Relaxed structures from a DFT study of these cases:
- an O vacancy with added H near the interface of orthorhombic Hf0.5Zr0.5O2(100) on amorphous Al2O3
- an O vacancy near the interface of orthorhombic Hf0.5Zr0.5O2(100) on amorphous Al2O3

They can include metastable forms and reference structures, such as a clean host or a free molecule. Learned potentials proposed many of the starting structures, and made any amorphous part.

A periodic cell (Al54HHf25O180Zr25, charge +3), relaxed in r2SCAN:
285
Lattice="11.3069 0 0 0.0483 11.343 0 0 0 24.4208" pbc="T T T"
O 7.1 3.994 0.046
O 6.184 1.612 0.083
O 3.617 8.177 0.113
O 7.571 8.66 0.085
O 4.481 10.777 0.095
O 1.386 3.404 0.163
O 4.674 4.501 0.201
O 8.68 6.123 0.186
O 10.079 10.084 0.375
O 8.931 2.167 0.467
O 11.127 6.459 0.466
O 1.796 10.977 0.519
Zr 6.405 11.127 0.96
Zr 1.899 1.64 1.139
Zr 4.14 6.408 1.069
Zr 8.856 4.224 1.173
Zr 11.086 8.377 1.27
Hf 1.077 5.046 1.439
Hf 9.861 0.621 1.546
Hf 5.514 3.042 1.464
Hf 7.546 7.234 1.524
Hf 3.251 9.742 1.464
O 3.776 1.832 1.797
O 8.163 10.942 1.96
O 10.646 4.041 2.064
O 1.545 8.608 2.064
O 5.908 6.198 2.232
O 9.433 7.918 2.418
O 0.398 1.138 2.499
O 2.79 5.644 2.524
O 5.084 10.223 2.475
O 7.291 3.417 2.557
O 6.053 1.227 2.691
O 3.855 8.007 2.731
O 1.619 3.403 2.784
O 8.354 5.676 2.787
O 10.576 10.254 2.841
O 0.356 6.417 3.069
O 7.087 8.549 3.099
O 2.634 10.953 3.113
O 9.376 1.776 3.198
O 4.863 3.953 3.21
Zr 4.337 0.651 3.732
Zr 8.796 9.672 3.721
Zr 11.137 2.892 3.795
Zr 2.102 7.438 3.794
Zr 6.579 5.131 3.874
Hf 7.546 1.851 4.079
Hf 3.061 4.092 4.121
Hf 9.872 6.375 4.082
Hf 5.315 8.672 4.092
Hf 0.797 10.906 4.102
O 3.158 2.032 4.625
O 0.929 8.868 4.641
O 7.7 11.127 4.617
O 9.985 4.345 4.654
O 5.434 6.625 4.692
O 0.13 1.285 5.137
O 2.395 5.834 5.128
O 9.199 8.103 5.091
O 4.671 10.403 5.128
O 6.922 3.541 5.189
O 5.787 1.316 5.364
O 1.292 3.561 5.409
O 8.08 5.842 5.385
O 3.542 8.139 5.38
O 10.346 10.382 5.425
O 8.83 2.031 5.822
O 4.332 4.305 5.837
O 11.118 6.576 5.804
O 6.61 8.863 5.802
O 2.07 11.089 5.837
Zr 1.933 1.797 6.417
Zr 8.732 4.093 6.419
Zr 4.205 6.379 6.41
Zr 10.991 8.643 6.403
Zr 6.492 10.917 6.393
Hf 9.966 0.625 6.731
Hf 5.474 2.885 6.743
Hf 0.95 5.155 6.728
Hf 7.749 7.436 6.714
Hf 3.245 9.71 6.747
O 6.062 6.276 7.248
O 3.773 1.717 7.295
O 10.566 4.004 7.304
O 1.522 8.593 7.298
O 8.305 10.823 7.303
O 2.717 5.672 7.72
O 0.441 1.117 7.755
O 7.241 3.424 7.774
O 9.506 7.963 7.766
O 5.04 10.209 7.812
O 6.138 1.163 8.028
O 8.431 5.685 8.002
O 3.891 7.969 8.007
O 10.633 10.213 8.045
O 1.595 3.401 8.052
O 9.38 1.79 8.48
O 4.879 3.991 8.487
O 0.357 6.305 8.463
O 7.147 8.522 8.472
O 2.673 10.804 8.518
Zr 4.381 0.593 9.049
Zr 6.595 5.181 9.018
Zr 2.109 7.399 9.008
Zr 11.088 2.89 9.053
Zr 8.824 9.73 9.081
Hf 9.861 6.417 9.345
Hf 0.808 10.829 9.308
Hf 7.573 1.897 9.401
Hf 3.079 4.019 9.362
Hf 5.359 8.604 9.408
O 5.336 6.559 9.828
O 3.171 1.975 9.924
O 0.901 8.806 9.934
O 10.058 4.409 10.011
O 7.723 11.211 9.963
O 2.409 5.742 10.25
O 0.151 1.207 10.327
O 6.983 3.623 10.375
O 9.28 8.139 10.432
O 4.724 10.352 10.536
O 8.032 5.936 10.562
O 5.731 1.374 10.708
O 1.286 3.487 10.723
O 3.489 8.084 10.679
O 10.335 10.436 10.672
O 6.776 8.921 11.037
O 8.875 2.094 11.143
O 4.325 4.242 11.22
O 11.064 6.642 11.236
O 2.059 10.917 11.221
Zr 1.888 1.573 11.531
Zr 4.045 6.278 11.638
Zr 11.045 8.736 11.644
Zr 8.602 4.22 11.668
Zr 6.537 10.904 11.7
Hf 0.766 5.057 11.891
Hf 7.851 7.448 11.96
Hf 10.015 0.729 12.064
Hf 3.391 9.572 12.119
Hf 5.338 2.768 12.218
O 5.884 6.835 12.316
O 8.468 10.788 12.647
O 10.422 4.136 12.674
O 2.289 5.985 12.73
O 3.429 1.974 12.761
O 1.446 8.612 12.836
O 0.395 1.639 12.933
O 7.098 3.431 12.988
O 8.31 5.787 13.133
O 6.13 0.933 13.215
O 9.52 8.199 13.225
O 5.239 9.774 13.207
O 10.938 10.378 13.317
O 3.786 7.723 13.442
H 7.246 8.156 13.758
O 9.434 1.974 13.886
Al 10.966 2.984 13.949
O 1.356 3.897 13.874
Al 5.579 7.77 13.865
O 2.891 10.469 13.909
Al 9.272 9.9 14.023
O 4.414 3.836 14.085
Al 2.082 7.183 14.08
Al 2.892 2.938 14.16
Al 1.22 9.936 14.25
Al 7.928 2.724 14.357
O 0.279 6.412 14.508
Al 6.515 0.275 14.809
Al 7.668 5.713 14.774
O 5.921 6.086 14.773
Al 10.138 7.393 14.791
Al 4.28 9.958 14.978
Al 4.467 5.172 15.194
O 7.979 10.523 15.182
O 2.756 5.818 15.345
O 1.638 8.445 15.325
O 8.108 4.13 15.429
Al 0.968 4.975 15.405
O 7.055 1.771 15.491
O 5.375 8.531 15.464
O 10.189 9.066 15.497
O 2.37 2.2 15.572
O 10.819 3.868 15.589
O 8.857 6.65 15.742
O 0.849 11.011 15.683
O 5.179 11.283 15.795
Al 1.712 0.971 16.51
O 3.328 9.913 16.516
Al 9.391 3.969 16.663
Al 11.144 9.984 16.683
O 4.464 4.86 16.94
Al 8.316 10.271 16.923
Al 6.163 8.141 17.002
Al 2.295 8.627 16.972
Al 7.361 1.947 17.187
O 1.191 5.209 17.23
O 9.11 2.312 17.272
O 7.892 8.629 17.345
O 6.665 6.444 17.423
Al 2.945 5.626 17.493
O 9.893 10.9 17.485
Al 4.413 10.993 17.472
O 7.364 0.244 17.727
Al 8.578 6.885 17.678
O 2.849 0.63 17.832
O 0.528 1.419 17.762
O 3.138 7.347 17.79
O 6.493 3.201 17.905
Al 5.958 4.84 17.899
O 0.831 9.169 17.878
O 5.368 9.393 17.936
O 9.01 5.072 17.987
Al 10.168 1.217 18.184
O 10.37 7.144 18.251
Al 0.241 5.83 18.595
O 5.115 0.3 18.979
Al 1.695 1.074 19.174
O 3.139 5.319 19.311
Al 0.087 8.317 19.316
Al 6.943 0.071 19.449
O 1.245 6.963 19.514
Al 5.012 9.188 19.618
O 5.887 4.925 19.666
O 8.01 6.799 19.713
O 10.188 2.079 19.768
O 1.692 2.82 19.766
O 10.865 4.71 19.774
Al 3.092 7.212 19.776
O 3.241 9.174 19.85
Al 9.065 5.122 19.926
O 5.014 7.455 19.885
O 0.56 11.184 19.985
O 8.756 0.127 20.076
O 9.866 8.893 20.128
O 6.817 1.615 20.337
O 4.466 2.82 20.329
O 8.138 3.686 20.32
Al 3.065 3.86 20.257
Al 6.335 6.442 20.337
Al 4.489 1.064 20.434
Al 0.087 3.167 20.406
O 6.406 10.013 20.365
O 2.812 0.518 20.491
Al 6.275 3.357 20.454
Al 8.6 1.927 20.641
Al 2.081 10.231 20.742
Al 10.269 10.589 20.652
O 0.853 8.921 20.973
Al 8.923 7.705 21.124
O 9.337 5.973 21.558
O 3.056 7.156 21.816
O 2.523 4.285 21.946
O 5.019 0.304 21.975
O 7.756 8.718 22.016
O 0.208 2.749 22.12
O 6.46 6.253 22.079
Al 6.324 10.31 22.117
O 6.254 3.519 22.27
O 8.737 2.054 22.4
O 0.462 6.344 22.442
Al 0.275 8.116 22.409
O 2.787 10.09 22.424
O 10.323 10.559 22.408
Al 2.136 5.889 22.637
O 5.313 8.893 22.571
Al 3.608 8.549 22.801
Al 1.785 2.97 22.915
O 9.865 7.98 22.869
Al 3.647 0.143 23.102
Al 6.613 7.783 23.109
Al 10.069 5.978 23.288
O 2.719 1.59 23.39
Al 7.311 2.495 23.417
Al 10.183 2.463 23.411
Al 6.046 4.983 23.388
Al 8.86 9.591 23.399
O 7.439 10.868 23.403
O 10.02 4.211 23.776
O 0.8 8.926 23.845
Al 0.257 10.689 23.818
O 11.13 1.105 24.243
O 5.944 6.677 24.336
O 2.391 5.838 24.383

A periodic cell (Al54HHf25O180Zr25, charge +2, net moment 1 μB), relaxed in r2SCAN:
285
Lattice="11.3069 0 0 0.0483 11.343 0 0 0 24.4208" pbc="T T T"
O 6.195 1.571 0.089
O 7.106 3.948 0.055
O 3.624 8.171 0.104
O 7.515 8.684 0.099
O 4.485 10.755 0.071
O 1.414 3.387 0.172
O 4.687 4.463 0.209
O 8.626 6.109 0.163
O 8.932 2.156 0.449
O 10.074 10.074 0.374
O 11.132 6.441 0.51
O 1.798 10.973 0.52
Zr 6.415 11.073 0.914
Zr 4.141 6.372 1.035
Zr 1.908 1.619 1.137
Zr 8.857 4.251 1.143
Zr 11.092 8.313 1.219
Hf 5.534 3.028 1.448
Hf 1.079 5.054 1.404
Hf 3.242 9.727 1.445
Hf 9.859 0.615 1.534
Hf 7.54 7.214 1.491
O 3.783 1.812 1.803
O 8.158 10.939 1.954
O 10.648 4.029 2.054
O 1.533 8.604 2.065
O 5.911 6.188 2.226
O 9.432 7.925 2.413
O 0.397 1.143 2.493
O 2.786 5.646 2.524
O 5.074 10.215 2.458
O 7.295 3.418 2.559
O 6.061 1.214 2.698
O 3.845 8.007 2.738
O 1.621 3.401 2.788
O 8.358 5.676 2.793
O 10.56 10.282 2.857
O 0.362 6.41 3.1
O 7.081 8.545 3.099
O 2.628 10.956 3.105
O 9.374 1.774 3.193
O 4.862 3.943 3.209
Zr 4.333 0.657 3.701
Zr 8.78 9.674 3.69
Zr 11.128 2.906 3.767
Zr 6.571 5.144 3.849
Zr 2.095 7.442 3.78
Hf 7.54 1.862 4.056
Hf 3.057 4.104 4.1
Hf 9.866 6.395 4.06
Hf 5.31 8.673 4.072
Hf 0.79 10.914 4.083
O 3.156 2.042 4.623
O 9.98 4.361 4.649
O 7.708 11.139 4.622
O 5.427 6.632 4.704
O 0.94 8.879 4.657
O 0.133 1.297 5.127
O 2.397 5.846 5.144
O 9.203 8.12 5.089
O 4.67 10.409 5.112
O 6.919 3.553 5.185
O 5.782 1.331 5.363
O 1.286 3.582 5.409
O 8.068 5.862 5.385
O 3.542 8.146 5.407
O 10.356 10.395 5.439
O 8.835 2.056 5.816
O 4.327 4.326 5.843
O 11.111 6.592 5.822
O 6.611 8.881 5.798
O 2.074 11.106 5.834
Zr 1.928 1.814 6.386
Zr 8.734 4.113 6.387
Zr 4.216 6.391 6.402
Zr 10.996 8.657 6.396
Zr 6.489 10.93 6.366
Hf 9.961 0.643 6.708
Hf 5.479 2.908 6.719
Hf 0.964 5.182 6.713
Hf 7.753 7.461 6.695
Hf 3.24 9.728 6.735
O 3.768 1.761 7.282
O 10.565 4.054 7.296
O 6.056 6.322 7.278
O 1.522 8.61 7.334
O 8.298 10.859 7.306
O 0.43 1.144 7.743
O 7.235 3.458 7.763
O 2.724 5.701 7.76
O 9.502 7.981 7.76
O 5.025 10.245 7.791
O 6.13 1.201 8.025
O 1.586 3.436 8.048
O 8.429 5.713 8
O 3.898 7.988 8.07
O 10.618 10.23 8.053
O 9.373 1.836 8.466
O 4.875 4.05 8.495
O 0.378 6.333 8.49
O 7.146 8.578 8.457
O 2.657 10.85 8.495
Zr 4.36 0.645 9.007
Zr 11.063 2.943 9.029
Zr 6.606 5.204 8.998
Zr 2.12 7.427 9.041
Zr 8.795 9.77 9.074
Hf 3.057 4.075 9.341
Hf 9.871 6.43 9.315
Hf 0.791 10.886 9.275
Hf 7.569 1.951 9.376
Hf 5.373 8.649 9.414
O 3.149 2.036 9.887
O 5.5 6.641 9.943
O 10.007 4.425 9.975
O 0.929 8.852 9.975
O 7.735 11.287 9.957
O 0.117 1.258 10.306
O 2.392 5.775 10.323
O 6.992 3.666 10.379
O 9.303 8.155 10.404
O 4.718 10.399 10.48
O 8.066 5.956 10.574
O 5.7 1.422 10.698
O 1.269 3.565 10.736
O 10.323 10.462 10.676
O 3.537 8.12 10.788
O 6.853 9.028 11.013
O 8.864 2.14 11.143
O 2.047 11.008 11.134
O 4.341 4.255 11.232
O 11.062 6.673 11.283
Zr 1.855 1.67 11.48
Zr 4.151 6.246 11.63
Zr 11.042 8.754 11.622
Zr 8.631 4.236 11.682
Zr 6.506 10.98 11.668
Hf 7.842 7.453 11.873
Hf 9.994 0.763 12.042
Hf 0.881 5.168 11.959
Hf 3.327 9.731 12.041
Hf 5.343 2.778 12.242
O 5.93 7.182 12.516
O 3.412 1.953 12.714
O 10.454 4.205 12.652
O 8.427 10.867 12.673
O 2.362 6.227 12.79
O 0.387 1.659 12.915
O 1.431 8.685 12.861
O 7.092 3.5 13.012
O 5.111 10.058 13.135
O 6.195 1.045 13.202
O 8.235 5.844 13.16
O 9.317 8.235 13.251
O 10.869 10.383 13.304
O 9.434 2.002 13.833
O 1.393 3.945 13.812
O 2.714 10.67 13.817
Al 10.968 3.016 13.908
Al 9.228 9.931 14.002
Al 2.844 2.849 14.142
Al 5.297 7.395 14.102
O 3.72 8.187 14.146
O 4.407 3.659 14.162
Al 2.033 7.301 14.19
Al 1.127 10.016 14.23
Al 7.906 2.675 14.332
O 0.236 6.424 14.503
Al 6.438 0.263 14.761
Al 7.676 5.609 14.823
Al 10.064 7.394 14.791
Al 4.064 9.999 14.78
O 5.884 5.891 14.898
H 6.797 9.114 15.14
Al 4.37 5.013 15.226
O 7.827 10.369 15.159
O 6.132 8.404 15.344
O 8.167 4.044 15.442
Al 0.963 4.975 15.412
O 2.709 5.794 15.372
O 1.392 8.525 15.402
O 7.114 1.673 15.483
O 10.072 9.079 15.49
O 2.228 2.222 15.564
O 10.847 3.832 15.563
O 0.762 11.044 15.676
O 5.097 11.202 15.692
O 8.815 6.628 15.753
O 3.352 9.786 16.41
Al 1.604 0.986 16.523
Al 9.448 3.864 16.699
Al 11.153 9.907 16.658
Al 8.353 10.197 16.925
O 4.399 4.79 16.979
Al 2.257 8.607 16.989
Al 6.308 8.034 17.141
Al 7.387 1.889 17.18
O 1.161 5.178 17.247
O 9.127 2.227 17.333
Al 4.372 10.917 17.392
Al 2.909 5.596 17.538
O 6.7 6.338 17.461
O 7.975 8.571 17.461
O 9.905 10.839 17.454
O 7.345 0.164 17.669
Al 8.646 6.803 17.743
O 2.799 0.549 17.762
O 0.475 1.401 17.813
O 6.475 3.147 17.806
O 3.13 7.319 17.755
O 5.365 9.3 17.842
Al 5.92 4.756 17.911
O 0.839 9.188 17.92
O 9.134 5.021 17.987
O 10.4 7.153 18.238
Al 10.13 1.099 18.33
Al 0.222 5.812 18.616
O 5.093 0.195 18.924
Al 1.69 1.051 19.159
O 3.147 5.308 19.336
Al 0.101 8.3 19.342
Al 6.953 0.034 19.395
O 1.257 6.95 19.498
Al 5.034 9.189 19.563
O 5.872 4.866 19.671
O 8.04 6.733 19.708
O 10.23 2.115 19.825
O 1.727 2.804 19.76
O 10.896 4.723 19.846
Al 3.099 7.199 19.785
O 5.053 7.442 19.827
O 3.26 9.154 19.813
O 8.861 0.159 19.904
Al 9.087 5.079 20.017
O 0.559 11.172 19.983
O 9.866 8.861 20.151
O 6.843 1.563 20.29
O 4.489 2.767 20.305
O 8.122 3.663 20.307
Al 3.101 3.834 20.267
Al 6.342 6.393 20.324
O 6.471 9.964 20.305
O 2.823 0.486 20.445
Al 4.503 1.01 20.378
Al 0.14 3.176 20.437
Al 6.292 3.318 20.498
Al 8.625 1.95 20.626
Al 2.096 10.206 20.727
Al 10.292 10.555 20.658
O 0.861 8.915 20.98
Al 8.937 7.667 21.161
O 9.321 5.96 21.604
O 3.074 7.149 21.795
O 5.04 0.251 21.915
O 2.561 4.272 21.947
O 7.756 8.681 22.028
O 0.254 2.747 22.145
O 6.433 6.213 22.064
Al 6.358 10.254 22.067
O 6.256 3.459 22.294
O 8.76 2.027 22.386
O 0.485 6.337 22.439
Al 0.293 8.095 22.42
O 2.809 10.083 22.399
O 10.299 10.56 22.405
O 5.315 8.867 22.529
Al 2.147 5.883 22.632
Al 3.615 8.54 22.794
Al 1.83 2.966 22.93
O 9.883 7.976 22.904
Al 3.681 0.129 23.068
Al 6.597 7.747 23.095
Al 10.077 5.982 23.309
O 2.757 1.573 23.379
Al 7.344 2.451 23.434
Al 10.201 2.455 23.405
Al 6.053 4.941 23.392
Al 8.854 9.573 23.402
O 7.447 10.861 23.355
O 10.041 4.205 23.781
O 0.825 8.933 23.834
Al 0.249 10.674 23.818
O 11.138 1.093 24.242
O 5.923 6.658 24.319
O 2.416 5.824 24.367

A periodic cell (Al54HHf25O180Zr25, charge +3), relaxed in r2SCAN:
285
Lattice="11.3069 0 0 0.0483 11.343 0 0 0 24.4208" pbc="T T T"
O 6.205 1.581 0.095
O 7.109 3.961 0.071
O 3.627 8.185 0.107
O 7.506 8.713 0.105
O 4.493 10.767 0.078
O 1.402 3.4 0.182
O 4.692 4.48 0.214
O 8.623 6.129 0.155
O 8.94 2.171 0.449
O 10.076 10.09 0.368
O 11.129 6.454 0.513
O 1.805 10.983 0.524
Zr 6.427 11.081 0.914
Zr 4.145 6.385 1.035
Zr 1.918 1.633 1.138
Zr 8.867 4.27 1.137
Zr 11.099 8.331 1.212
Hf 5.545 3.04 1.445
Hf 1.08 5.071 1.406
Hf 3.25 9.737 1.445
Hf 9.87 0.628 1.525
Hf 7.542 7.23 1.487
O 3.793 1.822 1.811
O 8.171 10.953 1.959
O 10.651 4.041 2.061
O 1.544 8.608 2.059
O 5.92 6.198 2.227
O 9.439 7.937 2.411
O 0.405 1.153 2.49
O 2.794 5.654 2.523
O 5.084 10.226 2.466
O 7.309 3.427 2.562
O 6.074 1.223 2.696
O 3.86 8.015 2.736
O 1.631 3.408 2.788
O 8.367 5.689 2.791
O 10.58 10.286 2.84
O 0.37 6.418 3.101
O 7.092 8.557 3.103
O 2.64 10.965 3.109
O 9.388 1.779 3.195
O 4.877 3.952 3.211
Zr 4.348 0.667 3.693
Zr 8.797 9.686 3.676
Zr 11.136 2.916 3.761
Zr 6.583 5.152 3.841
Zr 2.108 7.45 3.767
Hf 7.553 1.871 4.045
Hf 3.069 4.112 4.089
Hf 9.874 6.406 4.05
Hf 5.322 8.684 4.067
Hf 0.802 10.925 4.068
O 3.175 2.049 4.63
O 0.948 8.89 4.645
O 7.715 11.144 4.62
O 9.998 4.375 4.658
O 5.446 6.645 4.704
O 0.151 1.304 5.124
O 2.412 5.851 5.123
O 9.214 8.129 5.087
O 4.686 10.42 5.122
O 6.937 3.561 5.18
O 5.794 1.341 5.359
O 1.296 3.586 5.404
O 8.078 5.872 5.389
O 3.549 8.16 5.396
O 10.36 10.408 5.413
O 8.851 2.066 5.812
O 4.345 4.333 5.841
O 11.127 6.608 5.819
O 6.619 8.885 5.812
O 2.087 11.11 5.839
Zr 1.953 1.819 6.374
Zr 8.743 4.123 6.378
Zr 4.229 6.402 6.382
Zr 11.013 8.67 6.363
Zr 6.509 10.939 6.353
Hf 9.986 0.656 6.681
Hf 5.497 2.915 6.704
Hf 0.973 5.189 6.685
Hf 7.766 7.467 6.69
Hf 3.266 9.739 6.725
O 3.786 1.77 7.303
O 10.576 4.068 7.311
O 6.069 6.335 7.291
O 1.542 8.625 7.314
O 8.326 10.859 7.291
O 0.449 1.152 7.736
O 2.725 5.705 7.702
O 7.244 3.468 7.75
O 9.524 7.988 7.758
O 5.051 10.249 7.808
O 6.155 1.202 8.014
O 1.616 3.433 8.035
O 8.45 5.71 8.008
O 3.926 7.99 8.047
O 10.656 10.232 8.014
O 9.399 1.849 8.456
O 4.904 4.06 8.503
O 0.4 6.32 8.499
O 7.169 8.566 8.486
O 2.686 10.855 8.519
Zr 4.396 0.648 9.01
Zr 11.091 2.946 9
Zr 6.609 5.231 8.998
Zr 2.131 7.435 8.988
Zr 8.851 9.762 9.026
Hf 7.592 1.958 9.343
Hf 3.09 4.076 9.303
Hf 9.887 6.434 9.313
Hf 0.806 10.88 9.255
Hf 5.382 8.661 9.403
O 3.217 2.056 9.928
O 7.764 11.27 9.917
O 5.466 6.642 9.994
O 0.941 8.846 9.961
O 10.098 4.436 10.059
O 2.584 5.81 10.222
O 0.15 1.262 10.288
O 7.057 3.675 10.328
O 9.305 8.165 10.399
O 4.74 10.414 10.518
O 8.081 5.957 10.557
O 10.349 10.467 10.636
O 5.761 1.448 10.697
O 1.304 3.582 10.7
O 3.532 8.136 10.729
O 8.873 2.1 11.148
O 6.82 8.999 11.071
O 2.027 10.992 11.182
O 11.041 6.667 11.28
O 4.425 4.312 11.352
Zr 1.867 1.677 11.451
Zr 11.045 8.76 11.611
Zr 6.616 11.012 11.609
Zr 8.593 4.202 11.658
Zr 4.066 6.32 11.654
Hf 0.682 5.046 11.943
Hf 7.881 7.433 11.874
Hf 10.035 0.738 12.037
Hf 3.267 9.681 12.017
Hf 5.304 2.734 12.293
O 5.978 7.157 12.605
O 8.486 10.826 12.637
O 3.392 1.882 12.74
O 10.369 4.109 12.743
O 2.256 5.995 12.674
O 1.461 8.616 12.803
H 5.641 8.978 12.792
O 0.418 1.632 12.902
O 7.11 3.38 13.005
O 8.212 5.788 13.129
O 5.239 9.817 13.109
O 6.108 0.893 13.21
O 9.34 8.201 13.238
O 10.944 10.327 13.283
O 3.748 7.634 13.586
O 1.344 3.868 13.827
O 9.479 1.878 13.888
O 2.925 10.393 13.904
Al 10.982 2.926 13.98
Al 9.281 9.911 14.013
Al 2.803 2.798 14.146
Al 2.041 7.103 14.094
O 4.384 3.588 14.188
Al 5.338 7.295 14.211
Al 7.979 2.638 14.341
Al 1.228 9.871 14.259
O 0.234 6.354 14.488
Al 6.508 0.226 14.805
Al 7.685 5.552 14.801
Al 10.075 7.349 14.78
O 5.861 5.758 14.881
Al 4.269 9.854 15.002
O 7.941 10.427 15.15
Al 4.361 4.872 15.33
O 2.733 5.685 15.296
O 1.621 8.373 15.324
O 8.223 4.018 15.418
Al 0.97 4.913 15.43
O 5.528 8.467 15.447
O 10.2 9.017 15.446
O 7.094 1.698 15.465
O 2.193 2.165 15.564
O 10.861 3.779 15.621
O 8.773 6.628 15.707
O 0.836 10.944 15.664
O 5.157 11.207 15.752
Al 1.611 0.923 16.541
O 3.343 9.811 16.508
Al 9.445 3.849 16.734
Al 11.126 9.922 16.672
Al 8.291 10.213 16.911
Al 2.277 8.563 16.988
O 4.359 4.743 17.065
Al 6.181 8.098 17.09
Al 7.37 1.904 17.169
O 1.174 5.196 17.25
O 9.11 2.217 17.352
O 6.632 6.387 17.433
O 7.895 8.574 17.367
O 9.863 10.818 17.438
Al 4.379 10.957 17.471
Al 2.901 5.583 17.64
O 7.317 0.188 17.668
Al 8.577 6.836 17.722
O 2.803 0.581 17.801
O 0.447 1.33 17.804
O 6.492 3.2 17.756
O 3.17 7.3 17.768
Al 5.925 4.791 17.934
O 0.833 9.153 17.873
O 5.367 9.375 17.938
O 9.088 5.047 17.973
O 10.358 7.172 18.221
Al 10.094 1.072 18.356
Al 0.192 5.841 18.594
O 5.102 0.31 18.946
Al 1.669 1.065 19.172
Al 0.083 8.315 19.327
Al 6.923 0.079 19.397
O 3.136 5.329 19.41
O 1.245 6.968 19.467
Al 5.038 9.176 19.635
O 5.879 4.876 19.686
O 8.016 6.763 19.695
O 10.242 2.139 19.821
O 1.72 2.826 19.751
O 10.88 4.747 19.82
Al 3.087 7.219 19.83
O 3.258 9.165 19.849
O 8.883 0.19 19.865
O 5.036 7.439 19.871
Al 9.076 5.112 20.001
O 0.552 11.166 19.982
O 9.852 8.882 20.139
O 6.87 1.596 20.31
O 4.49 2.796 20.348
O 8.128 3.694 20.314
Al 3.093 3.839 20.305
Al 6.338 6.403 20.343
O 6.459 10.016 20.329
Al 4.474 1.043 20.412
Al 0.136 3.21 20.434
O 2.8 0.508 20.469
Al 6.301 3.336 20.529
Al 8.64 1.985 20.625
Al 2.082 10.219 20.741
Al 10.284 10.568 20.657
O 0.851 8.915 20.972
Al 8.925 7.692 21.154
O 9.317 5.988 21.588
O 3.053 7.166 21.811
O 5.026 0.283 21.939
O 2.551 4.282 21.972
O 7.75 8.702 22.031
O 0.251 2.769 22.141
O 6.439 6.229 22.078
Al 6.346 10.294 22.085
O 6.27 3.478 22.315
O 8.768 2.041 22.387
O 0.476 6.344 22.439
Al 0.288 8.102 22.416
O 2.794 10.102 22.414
O 10.293 10.575 22.401
O 5.306 8.89 22.521
Al 2.136 5.894 22.646
Al 3.604 8.56 22.802
Al 1.818 2.977 22.943
O 9.879 7.992 22.902
Al 3.669 0.143 23.087
Al 6.591 7.772 23.097
Al 10.069 6 23.3
O 2.751 1.591 23.397
Al 7.357 2.462 23.442
Al 10.206 2.471 23.401
Al 6.063 4.96 23.404
Al 8.854 9.591 23.399
O 7.451 10.885 23.361
O 10.037 4.223 23.776
O 0.824 8.944 23.828
Al 0.253 10.686 23.811
O 11.146 1.105 24.235
O 5.926 6.682 24.326
O 2.414 5.84 24.376
